DFT results

When oxygen vacancy with 2 incorporated fluorine atoms near the interface of amorphous Al₂O₃ on amorphous InGaZnO₄ (d_int = 2.4 Å (in a-InGaZnO₄, from interface #1)) is calculated with HSE06 (remark: one site in one model; a nearby site is lower; a lower state of another sort isn't counted; a lower structure may be missing; not checked against measurements), the binding energy of 2 F atoms relative to separate interstitials 6.3 Å into amorphous InGaZnO₄ (positive if bound), Fermi level at the amorphous InGaZnO₄ valence-band edge is 2.88 eV.
When Al(C₂H₅)₃* dissociation to Al(C₂H₅)₂* and C₂H₅* on the Al-terminated RuAl(100) surface at a precoverage of 11.2 F nm⁻² (1.07 nm² surface supercell) is calculated with optB88-vdW//rev-vdW-DF2 (remark: the same calculation in rev-vdW-DF2 missed its lab check on clean surfaces' barriers; the layer rearranges into a higher form than its reference, and a lower one may exist; it binds differently on the clean surface), the ETS(covered) − ETS(clean), both relative to the gas phase is -0.64 eV.
We ran HSE06 on a Si vacancy with added 2 H near the interface of Si2N2O on Si(001) (3.5 Å into the Si from interface 1) (remark: one site in one model; a broken-symmetry spin state; an unsure charge correction; not checked against measurements) and found that its energy change on passivation, with atoms exchanged with H₂ molecules and the Fermi level at the centre of the silicon band gap (negative if energy is released) is -2.71 eV.
We ran r2SCAN on an O atom (bonded to 3 In and 1 Ga; 2.76 Å from the defect) at an O vacancy with one H 3.5 Å away (charge -1; as H on metal; the missing O was bonded to 3 In and 1 Zn; the metals nearest to the vacant site are In at 1.9 Å, In at 2.2 Å, In at 2.2 Å, In at 2.4 Å and Zn at 2.9 Å) in amorphous In-Ga-Zn-O (In:Ga:Zn = 4:2:3) (remark: not checked against measurements; a learned potential made the glass; it may ionize in a larger cell; metals trap two of the electrons, and in HSE06 such forms are almost never as stable as charge +1; without the cell's charged background, about 0.2 eV higher per unit of positive charge; with the core hole its sign may differ) and found that its O 1s BE shift (initial state only) vs. mean O BE of the defect-free film is 0.35 eV and its initial-state ΔBE(O 1s) vs. the same atom without the defect is 0.23 eV.